native cobalt oxide, modelled as wurtzite CoO(0001) with 5.7 bridging OH/nm², tricarbonyl(trimethylenemethane)ruthenium adsorbed on a full inhibitor layer of (dimethylamino)trimethylsilane (bound by SiMe3(NMe2) + H* → SiC3H9* + C2H7N; 2.8 per nm²), 1.40 nm² slab cell, gas phase at 10 Pa / transition-state theory on r²SCAN+rVV10 (remark: not checked against measurements; with estimated vibrations) / log10 θ_mol,eq (fractional, non-reactive) at 250 °C -10.8
amorphous HfO2 with 6.7 OH per nm², reaction O-H* + Hf(OiPr)4 → O-Hf(OiPr)3* + iPrOH (Hf(OiPr)4 = tetraisopropoxohafnium), 2.39 nm² cell / HSE06-D3(BJ)//r²SCAN+rVV10 (remark: r2SCAN+rVV10 missed its lab check on barriers; one patch of a glass that a learned potential made) / activation energy from the adsorbed state 0.81 eV / E_TS relative to the separated reactants -2.70 eV
amorphous Al2O3 surface with an OH density of 7.2 nm⁻², (cyclopentadienyl)indium adsorbed on a full inhibitor layer of aniline (bound by aniline + OH* → C6H6N* + H2O; 4.5 per nm²), slab cell with a surface area of 1.11 nm² / r²SCAN+rVV10 (remark: one patch of a glass that a learned potential made; the slab has a lower form) / nearest-neighbor distance from the molecule's H to inhibitor C 2.69 angstrom / z-position of the precursor In relative to the top heavy atom of the undisturbed layer 3.7 angstrom / net Bader charge of the adsorbed molecule 0.01 e
TiN(111) + 1 ML O (next-layer N sites) + 1/3 ML H (on O), (benzene)(1,3-cyclohexadiene)ruthenium adsorbed, slab cell with a surface area of 0.93 nm² / transition-state theory on rev-vdW-DF2//r²SCAN+rVV10 (remark: not checked against measurements) / Arrhenius activation energy E_a,des for desorption of the intact molecule, T = 250 °C 0.70 eV / log10 of the rate coefficient for molecular desorption in s⁻¹ at 150 °C 9.2 / log10 of the rate coefficient for molecular desorption in s⁻¹ at 250 °C 10.8 / log10 of the rate coefficient for molecular desorption in s⁻¹ at 350 °C 11.8 / log10 of the rate coefficient for molecular desorption in s⁻¹ at 450 °C 12.6
Co(0001) at full monolayer H* coverage on fcc sites, MoF6 adsorbed, slab cell with a surface area of 0.84 nm² / transition-state theory on r²SCAN+rVV10 (remark: not checked against measurements; another reaction may be faster; crowded by its periodic images; the adsorbed molecule is an ion) / Arrhenius activation energy E_a,des for desorption of the intact molecule, T = 250 °C 0.54 eV / base-10 logarithm of the Arrhenius A factor for non-dissociative desorption in s⁻¹ at 250 °C 14.3 / log10 of the rate coefficient for molecular desorption in s⁻¹ at 150 °C 7.9 / log10 of the rate coefficient for molecular desorption in s⁻¹ at 250 °C 9.1 / log10 of the rate coefficient for molecular desorption in s⁻¹ at 350 °C 9.9 / log10 of the rate coefficient for molecular desorption in s⁻¹ at 450 °C 10.5
methyl-terminated amorphous SiO2 with residual OH (2.8 Si-CH3 and 1.4 OH per nm²), a model of SiOCH, Si(NCO)4 adsorbed, 1.45 nm² slab cell, gas phase at 10 Pa / transition-state theory on ωB97M-V//r²SCAN+rVV10 (remark: not checked against measurements; one patch of a glass that a learned potential made; the slab may have a lower form) / log10 θ_mol,eq (fractional, non-reactive) at 250 °C -6.9
clean Ru(0001) surface, reaction [C11H26NSi]* + Hf(NMe2)4 → NMe2* + [C11H26NSi]Hf(NMe2)3* (Hf(NMe2)4 = tetrakis(dimethylamido)hafnium) at a full inhibitor layer of (dimethylamino)dimethyl(octyl)silane (bound by SiMe2(nOct)(NMe2) → SiC12H28N* + ½ H2; 1.9 per nm²), less one molecule per cell,, 1.57 nm² slab cell, gas phase at 10 Pa / transition-state theory on rev-vdW-DF2//r²SCAN+rVV10 (remark: not checked against measurements; from a constrained structure, not a true saddle; the final products' energy is unknown; the reference layer relaxed to a lower form; with estimated vibrations) / log10(r_net / s⁻¹) per site at 150 °C, competing reactions neglected -26.0 / log10(r_net / s⁻¹) per site at 250 °C, competing reactions neglected -22.3 / log10(r_net / s⁻¹) per site at 350 °C, competing reactions neglected -19.8
clean W(110) surface, methoxo(methyl)bis(methylcyclopentadienyl)hafnium adsorbed on a full inhibitor layer of butanethiol (bound by BuSH → C4H9S* + ½ H2; 6.1 per nm²), less one molecule per cell,, slab cell with a surface area of 1.48 nm² / r²SCAN+rVV10 (remark: the reference layer relaxed to a lower form) / minimum molecule–inhibitor H–H distance 2.13 angstrom / z-position of the precursor Hf relative to the top heavy atom of the undisturbed layer 3.0 angstrom / net Bader charge of the adsorbed molecule 0.00 e